When rhombohedral Ni3Se2 (R32) (lattice fixed to that of Ni3S2) is calculated with LDA, the average DOS within approximately ±0.2 eV of the Fermi level is 0.321 states/eV per atom. We ran revTPSS on cubic MnTe (Fm-3m) (remark: not the ground state; doubtful) and found that its average DOS within approximately ±0.2 eV of the Fermi level is 0.494 states/eV per atom and its average Fermi velocity is 5.859 10⁵ m/s. When In2CO (P3m1) is calculated with LAK, the average DOS within approximately ±0.2 eV of the Fermi level is 0.170 states/eV per atom and the average Fermi velocity is 4.256 10⁵ m/s. We ran GGA-PBE on tetragonal CrMoO6 (P4/mmm) and found that its average DOS within approximately ±0.2 eV of the Fermi level is 0.482 states/eV per atom, its spin polarisation of the electronic states near the Fermi level is -29.45 % and its largest local magnetic moment (spin contribution) is 0.138 μB. When tetragonal RuCu (P4/mmm) is calculated with MS2, the average DOS within approximately ±0.2 eV of the Fermi level is 1.286 states/eV per atom and the average Fermi velocity is 3.814 10⁵ m/s. When a sheet of Ti2SSe3 (+1.5% uniaxial strain in its plane, at right angles to a shortest lattice vector) is calculated with GFN1-xTB (tight binding), the average DOS within approximately ±0.2 eV of the Fermi level is 0.400 states/eV per atom, the ΔE vs. the undeformed cell is 0.792 meV per atom and the uniaxial membrane stress (negative in compression) is 0.528 N/m. We ran GGA-PBEsol on orthorhombic WMo (Cmmm) (-2% isotropic strain within the (001) plane) (remark: doubtful: the k-mesh, or the interpolation on it, may be too coarse) and found that its average DOS within approximately ±0.2 eV of the Fermi level is 0.558 states/eV per atom. When orthorhombic Co4HfZrSi4 (Cmmm) (uniaxial [010] strain of +1.5%) is calculated with AM05, the average DOS within approximately ±0.2 eV of the Fermi level is 0.507 states/eV per atom. We ran optB86b-vdW on tetragonal TiNbN2 (P4/mmm) (-0.8% isotropic strain within the (001) plane) and found that its average DOS within approximately ±0.2 eV of the Fermi level is 0.467 states/eV per atom, its average Fermi velocity is 7.707 10⁵ m/s, its ΔE vs. the undeformed cell is 3.165 meV per atom and its average in-plane stress (tensile positive) is -5.848 GPa. We ran GFN1-xTB (tight binding) on rhombohedral Si5C3Ge2 (R3m) and found that its average DOS within approximately ±0.2 eV of the Fermi level is 0.330 states/eV per atom. When rhombohedral Ta3Nb2C5 (R-3m) is calculated with RPBE, the average DOS within approximately ±0.2 eV of the Fermi level is 0.326 states/eV per atom. We ran r²SCAN on CsCl-type LaHg (Pm-3m) and found that its average DOS within approximately ±0.2 eV of the Fermi level is 1.350 states/eV per atom and its average Fermi velocity is 3.241 10⁵ m/s. When cubic Ce3Ga (Pm-3m) (lattice fixed to that of Ce3Al) is calculated with LDA, the average DOS within approximately ±0.2 eV of the Fermi level is 3.212 states/eV per atom, the average Fermi velocity is 1.396 10⁵ m/s and the largest local magnetic moment (spin contribution) is 0.000 μB. When tetragonal NiRu (P4/mmm) is calculated with LDA, the average DOS within approximately ±0.2 eV of the Fermi level is 1.366 states/eV per atom, the average Fermi velocity is 3.745 10⁵ m/s, the modulus of rigidity (Hill average) is 139.3 GPa, the VRH Young's modulus is 364.1 GPa, the elastic stiffness c11 is 478.5 GPa and the elastic stiffness c12 is 228.2 GPa. We ran GGA-PBEsol on trigonal HfTiVN3 (P3m1) (lattice fixed to that of HfTiNbN3) and found that its average DOS within approximately ±0.2 eV of the Fermi level is 0.544 states/eV per atom. We ran GGA-PBE on CuBiS2 (P3m1) (at 6 GPa) and found that its average DOS within approximately ±0.2 eV of the Fermi level is 0.569 states/eV per atom and its average Fermi velocity is 4.334 10⁵ m/s.